DFT results

[r2SCAN with HSE06 band edges + a polaron self-interaction correction] wurtzite ZnO [P63mc], interstitial F (remark: a lower state may be missing; the host's gap may be too narrow): E(0/1-) - E_VBM = 0.91 eV, E_CBM - E(0/1-) = 1.63 eV
[DD-RSH-CAM] 3C-SiC [F-43m], Au on C's site (remark: spin-orbit coupling matters here, and is left out; less sure for a partly filled d or f shell): E(3+/2+) - E_VBM = 1.42 eV, E_CBM - E(3+/2+) = 1.02 eV, E(2+/1+) - E_VBM = 1.79 eV, E_CBM - E(2+/1+) = 0.65 eV
[r2SCAN with HSE06 band edges] GaAl₇N₈ [Cm, #8], arsenic atom occupying a gallium lattice site, atomically ordered alloy (remark: the host's gap may be too narrow): E(2+/0) - E_VBM = 3.25 eV, E_CBM - E(2+/0) = 1.98 eV
[hybrid DFT (HSE06)] adatom of Se on free-standing monolayer WSe2 (2H) under 2% biaxial compression (remark: such values missed their lab check): E(0/1-) - E_VBM = 2.19 eV, E_CBM - E(0/1-) = -0.04 eV, Fermi-level position of the 0/-1 charge-state transition, with the vacuum level as zero = -3.21 eV
[DD-RSH-CAM] c-indium oxide, gold at an interstitial site (remark: a lower state may be missing; spin-orbit coupling matters here, and is left out; less sure for a partly filled d or f shell; a charge may not be stable; the host's gap may be too wide; this method missed its lab check): E(3+/2+) - E_VBM = 1.47 eV, E_CBM - E(3+/2+) = 2.21 eV, E(2+/1+) - E_VBM = 1.50 eV, E_CBM - E(2+/1+) = 2.18 eV
[hybrid DFT (HSE06)] oxygen interstitial (O_i) in amorphous In-Ga oxide with In:Ga = 1:5, site optimized at q = 0 to a peroxide unit, with Ga neighbors 1.91 and 2.07 Å from one O and 1.98 and 2.29 Å from the other (remark: a learned potential made the glass; not checked against measurements, and a related check on crystals missed; one site in one model): E(0/2-) - E_VBM = 2.07 eV
[hybrid DFT (HSE06)] β-silicon nitride [P6₃/m, #176], oxygen atom occupying a nitrogen lattice site, on N bonded to 3 Si at 1.73 Å on average, magnetization 0 μB per cell at charge +1 and 1 μB per cell at charge 0 (remark: one charge is never the lowest (negative U)): E(1+/0) - E_VBM = 4.15 eV, E_CBM - E(1+/0) = 1.62 eV
[hybrid DFT (HSE06)] monoclinic zirconia, carbon atom occupying a zirconium lattice site (remark: the host's gap may be too narrow): E(0/2-) - E_VBM = 4.74 eV, E_CBM - E(0/2-) = 0.53 eV
[hybrid DFT (HSE06)] monoclinic hafnium oxide, molybdenum atom occupying a hafnium lattice site, minimum-energy configuration at every charge state (remark: not checked against measurements): E(0/1-) - E_VBM = 3.95 eV, pressure derivative of the (0/-1) level position above the valence-band maximum = 35 meV/GPa, d(EC − ET)/dp, 0/-1 level = -34 meV/GPa
[hybrid DFT (HSE06)] α-quartz silica [P3₂21, #154], sulfur atom occupying an oxygen lattice site, minimum-energy configuration at every charge state (remark: not checked against measurements): E(1+/0) - E_VBM = 1.51 eV, pressure derivative of the (+1/0) level position above the valence-band maximum = 55 meV/GPa, d(EC − ET)/dp, +1/0 level = 50 meV/GPa
[hybrid DFT (HSE06)] disilicon dinitride oxide [Cmc2₁, #36], nitrogen-on-oxygen antisite, minimum-energy configuration at every charge state (remark: not checked against measurements): E(1+/0) - E_VBM = 0.28 eV, pressure derivative of the (+1/0) level position above the valence-band maximum = 4 meV/GPa, d(EC − ET)/dp, +1/0 level = 54 meV/GPa
[DD-RSH-CAM] 3R-molybdenum disulfide [R3m, #160], aluminum at an interstitial site (remark: a charge may not be stable; a lower state may be missing; a less sure level; this method missed its lab check): E(3+/2+) - E_VBM = 0.13 eV, E_CBM - E(3+/2+) = 1.25 eV
[DD-r2SCAN] diamond cubic silicon, substitutional rhodium atom, total magnetization (μB): 1 for q = 0, 0 for q = -1: E(0/1-) - E_VBM = 0.91 eV, E_CBM - E(0/1-) = 0.24 eV; vs lab value: Si (Fd-3m): defect level below the conduction band 0.32 eV (for Rh, acceptor, substitutional), defect level below the conduction band 0.31 eV (for Rh, acceptor, substitutional)
[dielectric-dependent range-separated hybrid r2SCAN] intralayer N interstitial in free-standing monolayer 2H-MoTe₂ (remark: the defect holds the carrier little better than the perfect sheet does; a charge is only barely stable; such values missed their lab check): E(1-/2-) - E_VBM = 2.12 eV, E_CBM - E(1-/2-) = -0.22 eV, Fermi-level position of the -1/-2 charge-state transition, with the vacuum level as zero = -3.28 eV
[r2SCAN with HSE06 band edges + a hydrogenic model with r2SCAN's band mass] hexagonal gallium nitride, sodium at an interstitial site (remark: a lower state may be missing; the host's gap may be too narrow): E(1+/0) - E_VBM = 3.19 eV, E_CBM - E(1+/0) = 0.03 eV
[G0W0 from r2SCAN + r2SCAN relaxation energies] YAl₃N₄ [Cm, #8], zinc atom occupying an yttrium lattice site, atomically ordered alloy (remark: the host's gap may be too narrow; not converged with the cell's size; not checked against measurements): E(1+/0) - E_VBM = 0.96 eV, E(0/1-) - E_VBM = 1.23 eV
[DD-r2SCAN] beta-gallium oxide [C2/m, #12], arsenic atom occupying an oxygen lattice site, oxygen site having 3 gallium neighbours, mean distance 1.91 Å, excess of spin-up over spin-down worth 0 μB at charge +3 and 1 μB at charge +2, charge +3 relaxed to a metastable form (remark: it has rearranged away from the named sites; one charge is never the lowest (negative U)): E(3+/2+) - E_VBM = 3.15 eV, E_CBM - E(3+/2+) = 2.39 eV
[G0W0 from r2SCAN + r2SCAN relaxation energies] cuprite (cuprous oxide), carbon atom occupying an oxygen lattice site (remark: spin-orbit coupling matters here, and is left out; a charge may not be stable; the carriers probably lie mostly on the host's atoms; not converged with the cell's size; not checked against measurements): E(1-/2-) - E_VBM = 1.60 eV
[hybrid DFT (HSE06)] alpha-alumina, missing oxygen atom, total magnetization (μB): 1 for q = -1, 0 for q = -2 (remark: one charge is never the lowest (negative U)): E(1-/2-) - E_VBM = 7.83 eV, E_CBM - E(1-/2-) = 0.28 eV
[HISS] zinc-blende SiGe [F4̄3m, #216], sulfur atom occupying a silicon lattice site, alloy with ordered site occupancy, spin-only moment 0 μ_B at charge state +2, 1 μ_B at charge state +1 (remark: this method missed its lab check): E(2+/1+) - E_VBM = 0.65 eV, E_CBM - E(2+/1+) = 0.70 eV
[hybrid DFT (HSE06)] Ge_ad on free-standing ML 2H-WS₂ (remark: such values missed their lab check): E(2+/1+) - E_VBM = 0.00 eV, E_CBM - E(2+/1+) = 2.37 eV, Fermi-level position of the +2/+1 charge-state transition, with the vacuum level as zero = -6.12 eV, E(1+/0) - E_VBM = 0.99 eV, E_CBM - E(1+/0) = 1.37 eV, Fermi-level position of the +1/0 charge-state transition, with the vacuum level as zero = -5.12 eV
[HISS] HZO [Pc, #7], hydrogen at an interstitial site, total magnetization (μB): 1 for q = 0, 0 for q = -1 (remark: one charge is never the lowest (negative U); this method missed its lab check): E(0/1-) - E_VBM = 3.33 eV, E_CBM - E(0/1-) = 3.16 eV
[PBEsol on r2SCAN geometries] Tl atom inserted into amorphous SiO₂, ensemble mean over amorphous models, lowest-energy site in each (remark: not checked against measurements; a learned potential made the glass; a charge between them is left out, as it didn't stay on the guest; inside a band): E(3+/1+) - E_VBM = -1.46 eV
[dielectric-dependent range-separated hybrid r2SCAN] Sn-site Si in free-standing 1T-SnSe₂ single layer (remark: one charge is never the lowest in HSE06 (negative U); such values missed their lab check): E(2+/1+) - E_VBM = 0.88 eV, E_CBM - E(2+/1+) = 1.48 eV, Fermi-level position of the +2/+1 charge-state transition, with the vacuum level as zero = -6.16 eV